Crystal, System, Functional, d_avg(Fe–C) [Å], Intermolecular d_min(C···H) [Å], Intermolecular d_min(I···H) [Å], Intermolecular d_min(I···C) [Å]
solid Fe(C8H12ISi)2 (C8H12ISi has SMILES C[Si](C)(C)[c-]1ccc(I)c1), "molecular crystal, space group P21/c, 4 formula units per primitive cell", rev-vdW-DF2, 2.034, 2.71, 3.05, 3.66